DFT results

Calculations on gaseous BHBr (name: bromohydridoboron) with binary-encounter-Bethe (BEB) theory on Hartree-Fock orbitals with an ωB97M-V threshold (remark: not checked against measurements) yield a rate coefficient for ionization by electron impact (Maxwell–Boltzmann distribution, k_BT_e = 2 eV) of 2.8e-16 m³/s, a rate coefficient for ionization by electron impact (Maxwell–Boltzmann distribution, k_BT_e = 3 eV) of 1.9e-15 m³/s, a rate coefficient for ionization by electron impact (Maxwell–Boltzmann distribution, k_BT_e = 5 eV) of 1.1e-14 m³/s and a rate coefficient for ionization by electron impact (Maxwell–Boltzmann distribution, k_BT_e = 10 eV) of 5.1e-14 m³/s.
With binary-encounter-Bethe (BEB) theory on Hartree-Fock orbitals with an ωB97M-V threshold, we obtain for gaseous CN (name: cyano radical) (remark: not checked against measurements) a rate coefficient for ionization by electron impact (Maxwell–Boltzmann distribution, k_BT_e = 2 eV) of 1.5e-17 m³/s, a rate coefficient for ionization by electron impact (Maxwell–Boltzmann distribution, k_BT_e = 3 eV) of 2.3e-16 m³/s, a rate coefficient for ionization by electron impact (Maxwell–Boltzmann distribution, k_BT_e = 5 eV) of 2.3e-15 m³/s and a rate coefficient for ionization by electron impact (Maxwell–Boltzmann distribution, k_BT_e = 10 eV) of 1.6e-14 m³/s.